amorphous InGaZnO4, O atom (neighbours Zn at 1.94 Å (which has 5 O), Zn at 2.06 Å (4 O), In at 2.08 Å (5 O), In at 2.17 Å (5 O)), defect-free, melt-quenched sample 1, broadened by 1 eV, energy scale aligned to the experimental peak of ZnO by LAK with a full core hole on r²SCAN geometries (remark: such values missed their lab check; a learned potential made the glass) => oxygen K-edge XAS onset (0.25 Mb cross-section threshold) 531.78 eV, intensity-weighted mean energy of the O K-edge absorption (528–548 eV) 538.51 eV, photon energy of the 1st of 3 absorption maxima at the oxygen K edge 534.3 eV, O K-edge NEXAFS peak energy (2nd peak out of 3) 536.0 eV, position of the 3rd of 3 oxygen K-edge X-ray absorption peaks 539.6 eV